First-principles data

compound & system & theory & effective number of nearest neighbors of Ga & d$_{mean}$(Ga), bond length [angstrom] & effective number of nearest neighbors of Zn & d$_{mean}$(Zn), bond length [angstrom] & effective number of nearest neighbors of W & d$_{mean}$(W), bond length [angstrom] \\
\hline
sphalerite-structure GaN:(Zn,W) with 6.25 at.% Zn and 2.08 at.% W relative to all cations & stress-free, Ga$_{44}$Zn$_3$WN$_{48}$ SQS supercell, one configuration & r²SCAN+rVV10 & 4.0 & 1.944 & 3.8 & 2.011 & 4.0 & 1.871 \\